| Crystal | Space group | Functional | Result |
|---|---|---|---|
| Pt₂Ge₃ | #11 | DFT (r2SCAN) | resistivity × MFP, worst axis 29.4 ×10⁻¹⁶ Ω m² |
| Na₃Pb₂US₆ | #12 | DFT (r2SCAN) | U–S nearest-neighbor distance 2.63 Å; Na–S nearest-neighbor distance 2.86 Å; Pb–S nearest-neighbor distance 2.93 Å |
| HfTiFeIr | #216 | DFT (r2SCAN) | electron occupation of the 5d subshell per hafnium atom 3.1; centroid of the occupied Hf 5d PDOS (EF = 0) -3.08 eV; electron occupation of the 3d subshell per titanium atom 2.8; centroid of the occupied Ti 3d PDOS (EF = 0) -2.41 eV; electron occupation of the 3d subshell per iron atom 6.9; centroid of the occupied Fe 3d PDOS (EF = 0) -1.87 eV |
| CaFeNiP₂ | #119 | DFT (r2SCAN) | Ca 3d partial density of states at the Fermi level per eV per Ca atom 0.23; Fe 3d partial density of states at the Fermi level per eV per Fe atom 0.65; Ni 3d partial density of states at the Fermi level per eV per Ni atom 0.33; P 3p partial density of states at the Fermi level per eV per P atom 0.18 |
| TiTaPd₂ | #123 | DFT (r2SCAN) | modulus of rigidity 72.7 GPa; elastic modulus (E) 194 GPa; Poisson's ratio (μ) 0.33; density 11.7 g/cm3; bulk modulus 193 GPa; Ranganathan–Ostoja-Starzewski anisotropy index 2.1 |
| LaFeSn | P4/nmm | DFT (r2SCAN) | density of states at the Fermi level 0.52 per eV per atom |
| Sc5Ni4Rh | P4/mmm | DFT (r2SCAN) | width of the hyperbolic region 0.00 eV; average interband ε₂ between 800 and 2500 nm 21 |
| Tl3La2NdSe6 | C2/m | r2SCAN+rVV10 | ⟨q_Bader⟩(Tl) 0.56 e; ⟨q_Bader⟩(La) 1.83 e; ⟨q_Bader⟩(Nd) 1.86 e; ⟨q_Bader⟩(Se) -1.20 e |